rhombohedral NiIr₂Ba [R3m] by WC (remark: doubtful: it includes the strain energy of another functional's geometry) → formation energy -0.08 eV per atom
Zn4SnGeO8 [C2/m] by r2SCAN+D3(BJ) → formation energy -1.67 eV per atom
monoclinic Ta₃ZrSi₃GeTe₄ [Cm] by SOGGA11 (remark: doubtful: it includes the strain energy of another functional's geometry) → formation energy -0.54 eV per atom
ScTiRh4Ge4 [Cmmm] by DFT (LDA) (remark: doubtful: it includes the strain energy of another functional's geometry) → formation energy -0.61 eV per atom
AgCd2GaS4 [Pmn21] by DFT (LDA) (remark: doubtful: it includes the strain energy of another functional's geometry) → formation energy -0.61 eV per atom
trigonal NbTiHf₂N₄ [P3m1] by rev-vdW-DF2 (remark: doubtful: it includes the strain energy of another functional's geometry) → formation energy -1.83 eV per atom
ScAgHfS4 [Imma] by r2SCAN+rVV10 → formation energy -1.69 eV per atom
orthorhombic Pb₄CaS₅ [Immm] by PET-OMAD-S (machine-learned potential) → formation energy -0.88 eV per atom
RhCu7 [P4/mmm] by DFT-PBEsol → formation energy 0.02 eV per atom
orthorhombic ZnCd₃Mg₂Te₆ [C222] by DFT-PBEsol → formation energy -0.53 eV per atom
tetragonal SnZnCuAgSe₄ [I-4] by DFT (LDA) (remark: doubtful: it includes the strain energy of another functional's geometry) → formation energy -0.31 eV per atom
tetragonal Al₆CoRu₅ [P4/mmm] by DFT-PBEsol → formation energy -0.62 eV per atom